aluminum-doped HfO<sub>2</sub>, monoclinic P21/c polymorph, 12.5% cation-site substitution, 3.12% of O sites vacant as compensation, ε<sub>xx</sub> = ε<sub>yy</sub> = +2% referred to the polar phase's (001) plane, this phase's own lowest-energy orientation, one SQS realization, Hf<sub>28</sub>Al<sub>4</sub>O<sub>62</sub> / r2SCAN+rVV10 / mean net Bader charge of Al: 2.59 e / mean net Bader charge of Hf: 2.72 e / mean net Bader charge of O: -1.39 e